Simulation summary

| compound | symmetry | system | functional | remark | result | experiment |
|---|---|---|---|---|---|---|
| Sn3Si | P-4m2 | +0.8% uniaxial strain along [110] | PBEsol+D3(BJ) | - | energy relative to the unstrained cell 0.286 meV/atom; uniaxial stress, positive in tension 0.400 GPa | - |
| TaLiN<sub>2</sub> | R-3m | - | mBJ | - | calculated band gap 2.31 eV | - |
| VBiBr<sub>6</sub> | - | atomically thin sheet, uniaxial strain of +2% parallel to the shortest primitive vector | DFT (PBE) | - | mean distance to the nearest neighbour 2.601 Å; height between the outermost atoms 3.036 Å; shortest distance from Bi to its first shell of neighbours 2.875 Å; longest distance from Bi to its first shell of neighbours 2.897 Å; transverse strain in the plane -0.981 % | - |
| GeBi<sub>2</sub>Se<sub>2</sub>Te<sub>2</sub> | I-4m2 | - | PET-OMAD-S (machine-learned potential) | without LO-TO splitting | highest zone-center phonon frequency 147 cm-1 | - |
| h-BN | P63/mmc | - | hybrid DFT (HSE06) | - | calculated band gap 4.79 eV | band gap = 5.8 eV (hexagonal, 298 K) |
| Nb3Ga2 | P4/mbm | - | rSCAN | - | density of states within about 0.2 eV of the Fermi level 0.379 states/eV per atom | - |
| TaPtSe4 | P2/m | - | PBE+D3(BJ) | - | mean distance from the Ta site to its 6 nearest neighbours 2.593 Å | - |
| 3R-RhCuO<sub>2</sub> | - | - | DFT (PBE) | - | mean electron effective mass 0.54 m_e | - |